r2SCAN predicts that Cd4SeTe3 in I-42m (fixed Hg4SeTe3 cell) has a hole effective mass (harmonic mean over directions) of 0.208 mₑ.
PBEsol gives GeSiO4 in I41/amd a hole effective mass (harmonic mean over directions) of 1.472 mₑ.
WC gives CdGeO3 in R-3c (+2% equibiaxial strain in (0001)) a hole effective mass (harmonic mean over directions) of 2.070 mₑ.
GLLB-SC gives Tl3BiSe3 in R3m a hole effective mass (harmonic mean over directions) of 0.494 mₑ.
rev-vdW-DF2 gives BaBiS2F in P4/nmm a hole effective mass (harmonic mean over directions) of 0.829 mₑ.
PBE+D3(BJ) gives SbSeI in Pnma (+0.5% uniaxial deformation along [100]) (remark: doubtful) a hole effective mass (harmonic mean over directions) of 0.641 mₑ.
r2SCAN predicts that TaNbO5 in Pmc21 (remark: doubtful) has a hole effective mass (harmonic mean over directions) of 4.400 mₑ.
SCAN predicts that Pb2ZrTiO6 in P4/mmm has a hole effective mass (harmonic mean over directions) of 0.456 mₑ.
PBE gives Mg2SnS3 in Immm a hole effective mass (harmonic mean over directions) of 0.255 mₑ.
PBE predicts that W2MoO9 in Cmmm (+1% equibiaxial strain in (010)) (remark: doubtful: the gap is so narrow that the bands may be inverted) has a hole effective mass (harmonic mean over directions) of 1.981 mₑ.
LDA predicts that CsPb2Cl5 in I4/mcm has a hole effective mass (harmonic mean over directions) of 1.652 mₑ.
LDA gives SrTiO3 in Pm-3m (fixed SrZrO3 cell) (remark: doubtful) a hole effective mass (harmonic mean over directions) of 1.242 mₑ.